Task: estimate the r2SCAN on r2SCAN+rVV10 geometries result for the reaction Si-H + CH3OH → Si-OCH3 + H2 of one molecule with one Si-H bond in hydrogenated amorphous silicon carbonitride (a-SiCN:H, 39 at.% H, Si36N22C28H54 cell) (at one 1.49 Å bond picked for a low product, with the attacked Si bonded to 1 H, 1 N and 2 C, and the leaving H to 1 Si) (remark: barely checked against measurements; the glass is a bond-switching model; probably about 0.2 eV too low, to judge by coupled cluster on molecules).
Answer: TS energy (relative to the isolated molecule and bare glass) 1.49 eV and barrier height from the molecule's lowest-energy configuration adjacent to the bond 1.79 eV

Task: estimate the rev-vdW-DF2//r2SCAN+rVV10 result for the reaction [C4H9O3P]H* + MoCl5 → [C4H9O3P]MoCl4* + HCl at a full inhibitor layer of butylphosphonic acid (bound by BuPO3H2 + OH* → PC4H10O3* + H2O; 3.4 per nm²) on a-SiO2 with an OH site density of 4.1 sites/nm² (1.45 nm² surface unit cell) (remark: not checked against measurements; an unconfirmed saddle; one patch of a glass that a learned potential made; the slab has a lower form).
Answer: transition-state energy relative to the separated reactants 0.13 eV and surface reaction barrier starting from the adsorbed state 0.76 eV

Task: estimate the rev-vdW-DF2//r2SCAN+rVV10 result for the reaction Ta(NtBu)(NMe2)3 → Ta(NtBu)(NMe2)2* + NMe2* (Ta(NtBu)(NMe2)3 = (tert-butylimido)tris(dimethylamido)tantalum) at a full inhibitor layer of aniline (bound by aniline → C6H6N* + ½ H2; 2.0 per nm²) on bare W(110) (1.48 nm² cell) (remark: not checked against measurements).
Answer: transition-state energy relative to the separated reactants -0.25 eV, surface reaction barrier starting from the adsorbed state 0.70 eV, ΔETS = ETS(with inhibitor) − ETS(without inhibitor), best site on each surface 3.46 eV and reaction energy with the products still adsorbed, referenced to the separated reactants -1.05 eV

Q: What does HSE06-D3(BJ)//r2SCAN+rVV10 give for the reaction Hf(NEtMe)4 → HfC12H32N4(H)* (in which the surface's O-H bond parts, with what it took from the surface in brackets; Hf(NEtMe)4 = tetrakis(ethylmethylamido)hafnium) at a full inhibitor layer of butanethiol (bound by BuSH + OH* → C4H9S* + H2O; 3.3 per nm²) on amorphous HfO2 with 6.7 OH per nm² (1.19 nm² cell) (remark: not checked against measurements; from a constrained structure, not a true saddle; one patch of a glass that a learned potential made; the top may be a constrained point on the way into the layer)?
A: The transition-state energy relative to the separated reactants is -0.30 eV and the ΔETS = ETS(with inhibitor) − ETS(without inhibitor), best site on each surface is 1.45 eV.

Q: What does ωB97M-V//r2SCAN+rVV10 give for the reaction Mo(CO)6 → Mo(CO)5* + CO at a full inhibitor layer of 1,2,4-triazole (bound by triazole + OH* → C2H2N3* + H2O; 2.7 per nm²), less one molecule per cell, on a-Al2O3 with an OH site density of 7.2 sites/nm² (1.11 nm² surface unit cell) (remark: not checked against measurements; one patch of a glass that a learned potential made; the slab has a lower form)?
A: The transition-state energy relative to the separated reactants is 0.65 eV, the surface reaction barrier starting from the adsorbed state is 1.33 eV, the reaction energy with the products still adsorbed, referenced to the separated reactants is -0.07 eV and the overall reaction energy, separated reactants to separated products is 0.23 eV.

Q: What does rev-vdW-DF2//r2SCAN+rVV10 give for the reaction [C2H3O2]* + Hf(NMe2)4 → NMe2* + [C2H3O2]Hf(NMe2)3* (Hf(NMe2)4 = tetrakis(dimethylamido)hafnium) at a full inhibitor layer of acetic acid (bound by AcOH → C2H3O2* + ½ H2; 6.7 per nm²) on Cu (111), bare (1.48 nm² surface unit cell) (remark: not checked against measurements; a lower path may exist; from a constrained structure, not a true saddle)?
A: The transition-state energy relative to the separated reactants is 2.47 eV and the surface reaction barrier starting from the adsorbed state is 2.93 eV.

Q: What does ωB97M-V//r2SCAN+rVV10 give for the reaction Mo(PhEt)2 → Mo(PhEt)* + PhEt (Mo(PhEt)2 = bis(ethylbenzene)molybdenum) at a full inhibitor layer of acetic acid (bound by AcOH + NH2* → C2H3O2* + NH3; 4.3 per nm²), less one molecule per cell, on a-Si3N4 slab terminated by NH2 (4.3 nm⁻²) and NH (4.3 nm⁻²) (1.16 nm² surface unit cell) (remark: not checked against measurements; from a constrained structure, not a true saddle; its edge-sharing tetrahedra may be unusually reactive; one patch of a glass that a learned potential made; the slab has a lower form; the true top may be higher)?
A: The transition-state energy relative to the separated reactants is 0.91 eV and the surface reaction barrier starting from the adsorbed state is 2.19 eV.

Task: estimate the rev-vdW-DF2//r2SCAN+rVV10 result for the reaction MoO2(acac)2 → MoO(acac)2* + O* (MoO2(acac)2 = bis(acetylacetonato)dioxomolybdenum) at a full inhibitor layer of acetylacetone (enol) (bound by Hacac → C5H7O2* + ½ H2; 3.3 per nm²) on Mo (110), bare (1.54 nm² surface unit cell) (remark: not checked against measurements; from a constrained structure, not a true saddle; the inhibitors move aside, over an unknown barrier; the top may be a constrained point on the way into the layer).
Answer: transition-state energy relative to the separated reactants 0.49 eV and ΔETS = ETS(with inhibitor) − ETS(without inhibitor), best site on each surface 6.19 eV